Compound  System  Functional  Remark  Oxygen-17 hyperfine interaction tensor eigenvalue closest to zero [MHz]  Principal component of A(¹⁷O) with the second-largest magnitude [MHz]  ¹⁷O A-tensor eigenvalue of largest magnitude [MHz]  Core-polarization contribution to the ¹⁷O isotropic hyperfine coupling constant [MHz]
ferroelectric orthorhombic hafnium oxide  Ta$_{Hf}$-Si$_{Hf}$ complex, charge -2, spin 1/2, about C1 symmetry, nucleus: O with 2 Hf at 2.01 to 2.21 Å and 1 Ta at 2.09 Å, 2.09 Å from the atom with the most spin  DFT-HSE06  the electron may be partly the host's own  -3.04  5.86  7.10  0.76